Simulation summary

With r2SCAN+rVV10, we obtain for the reaction O-H* + TiI4 → O-TiI3* + HI (first ligand exchange) on (-111) surface of monoclinic HfO2, hydroxylated with 2.3 terminal and 2.3 bridging OH per nm² (A_cell = 1.31 nm²) a d(Ti–O) of the new bond in the product of 1.81 Å. With r2SCAN+rVV10, we obtain for the reaction O-Ti(OEt)3* + H2O → O-Ti(OH)(OEt)2* + EtOH (co-reactant's ligand exchange; following O-H* + Ti(OEt)4 → O-Ti(OEt)3* + EtOH; the grafted Ti is bonded to one O of the surface) on α-cristobalite SiO2(101) with 4.9 single silanols per nm² (1.63 nm² cell) a d(Ti–O) of the new bond in the product of 1.83 Å and a d(H–O) of the new bond in the product of 0.98 Å.